Crystal, Space group, Case, Theory, Result
Chevrel-phase CuMo3S4, P-1, "(010)-oriented surface, Cu termination above S", r2SCAN meta-GGA, outer atoms move out from slab middle (Cu) -1.00 Å
Ba2SnS3F2, Pnma, "(001)-oriented surface, 2 S termination above half a layer of Ba and S", r2SCAN meta-GGA, outer atoms move out from slab middle (S) 0.14 Å
MnPO4, Pnma, "(010) surface, ending in O over MnPO2", r2SCAN+U, outer atoms move out from slab middle (O) -0.17 Å
IrF5, C2/c, "(100)-oriented surface, F termination above F and IrF", r2SCAN+rVV10, outer atoms move out from slab middle (F) 0.00 Å
C11H11NO5Zn, P-1, "(-111)-oriented surface, 3 H termination above OH3", r2SCAN+rVV10, outer atoms move out from slab middle (H) -0.09 Å
cubic Laves phase ZrFe2, -, "(100)-oriented surface, half a layer of Zr termination above 2 Fe", r2SCAN meta-GGA, outer atoms move out from slab middle (Zr) -0.20 Å
C16H20CoN14S2, P-1, "(010)-oriented surface, H (out of 3 H) termination above 2 H (out of H2N2), C (out of CH), C, H (out of CH), 2 N (out of H2N2), 2 H (out of 3 H) and CHN", r2SCAN+rVV10, outer atoms move out from slab middle (H) -0.05 Å
A15 Nb3Ir, -, "(100)-oriented surface, half a layer of Nb termination above Nb2Ir", r2SCAN meta-GGA, outer atoms move out from slab middle (Nb) -0.17 Å
La3Ta2N5Se2, I4/mmm, "(101)-oriented surface, half a layer of La termination above N", r2SCAN meta-GGA, outer atoms move out from slab middle (La) -0.48 Å
2H-WS2, -, "(0001)-oriented surface, S termination above W", r2SCAN+rVV10, outer atoms move out from slab middle (S) 0.00 Å
delafossite AgFeO2, R-3m, "(01-15)-oriented surface, half a layer of Ag termination above O", r2SCAN+U, outer atoms move out from slab middle (Ag) -0.44 Å
Mg3Pd4Ga, I4/mmm, "(001)-oriented surface, half a layer of Mg termination above 2 Pd", r2SCAN meta-GGA, outer atoms move out from slab middle (Mg) -0.23 Å